Calculated properties

DFT (PBE) run on As1 Ga1 In1 P1 (11-20) [P3m1], 6.1 Å thick layer (remark: doubtful: it includes the strain energy of another functional's geometry) finished: surface formation energy = 0.52 J/m^2
DFT (PBEsol) run on ordered Zr0.5Ti0.5N [C2/m] finished: DOS near EF (about ±0.4 eV) = 0.399 states/eV per atom
PBE+D3(BJ) run on ilmenite-type ZnSnO3 [R-3], (10-11) surface, 8.9 Å film finished: EA = 5.58 eV
DFT (PBEsol) run on beta-MoSi2 (11-20), 3.8 Å thick layer finished: work function = 4.54 eV; vs measured: MoSi2 (I4/mmm): work function 4.73 eV
rVV10 run on NaCl-type CsCl (0 0 1), 7.1 Å thick layer finished: ionisation energy = 5.86 eV; vs measured: CsCl (Pm-3m): ionisation energy 7.71 eV (photoelectric threshold)
DFT (PBEsol) run on GaAl4As4P [I-4] finished: mean atomic volume = 22.4 A^3/atom
DFT (PBE) run on Hf1 Ni3 [P6_3/mmc], Ta(Hf) center, 1 in every 6 substituted finished: unit-cell edge length a = 5.247 Å, unit-cell parameter c = 4.302 Å, mean dopant-site bond length (CN = 12) = 2.620 Å, atomic volume change ΔΩ/Ω0 = -0.816 %
r2SCAN meta-GGA run on Al1 As3 Ga1 In1 (11-20) [P3m1], 8.2 Å thick layer finished: computed band gap Eg = 1.38 eV
revPBE run on N1 W1, film, in (11-20) orientation,, thickness ≈ 7 Å finished: DOS near EF (about ±0.2 eV) = 0.625 states/eV per atom
DFT (PBEsol) run on Bi2Te3-type In2Te3 [R-3m] finished: DOS near EF (about ±0.2 eV) = 0.306 states/eV per atom
DFT (PBEsol) run on Al1 Ga1 P1 Sb1 (11-20) [R3m], 8.3 Å thick layer finished: average nearest-neighbour interatomic distance = 2.426 Å, separation of the film's two opposite outermost atomic planes = 7.267 Å, shortest interatomic distance = 2.340 Å
optB88-vdW run on Nb3 Te4 (0001) [P6_3/m], 7.3 Å thick layer finished: DOS near EF (about ±0.2 eV) = 0.696 states/eV per atom
DFT (PBE) run on ordered Ta0.5Nb0.5C [C2/m] finished: computed band gap Eg = 0.00 eV
DFT (PBEsol) run on K2TaNbO6 [P4/mmm], W substituting for Nb, 1 in 4 (remark: doubtful) finished: net spin magnetisation per cell = 0.198 μB, maximum local spin moment = 0.040 μB
DFT (PBEsol) run on Co2 Ir1 Ni4 Pt1 Si8 [Pm] finished: DOS near EF (about ±0.4 eV) = 0.318 states/eV per atom
DFT (PBEsol) run on BAlN2 [P3m1] finished: mean atomic volume = 8.2 A^3/atom
RPBE run on Hf1 O9 Sr3 Ti1 Zr1 [Amm2] finished: formation enthalpy = -3.21 eV/atom
r2SCAN meta-GGA run on hexagonal La2O2S [P-3m1], (10-11) surface, 6.2 Å film finished: ionisation energy = 4.99 eV
DFT (PBE) run on ordered PtGe0.5Si0.5 [Pmc2_1] finished: DOS near EF (about ±0.2 eV) = 0.226 states/eV per atom
HSE06 hybrid DFT run on Mo2S3Se [P3m1], neutral S-on-Mo antisite (next to 6 S), 24-atom cell (remark: doubtful: the moment doesn't fit the electron count, so bands are partly filled on this k-mesh) finished: computed gap between the highest occupied and lowest unoccupied levels = 0.000 eV, net spin magnetisation per cell = 1.5 μB, maximum local spin moment = 0.267 μB
DFT-LDA run on Cr1 P1 S4 [C2/m], 2D slab, 2-layer slab finished: ionisation energy = 5.74 eV
vdW-DF-cx run on Zr4CuHg [P4/mmm], (101) surface, 6.2 Å film finished: DOS near EF (about ±0.2 eV) = 1.399 states/eV per atom
DFT (PBE) run on InGaSeTe, neutral Te-on-Se antisite in a sheet, 36-atom cell (remark: doubtful) finished: ionisation energy = 5.78 eV
HSE06 hybrid DFT run on Al1 In1 O3 (1 0 0) [C2/m], 12.8 Å thick layer finished: ionisation energy = 7.74 eV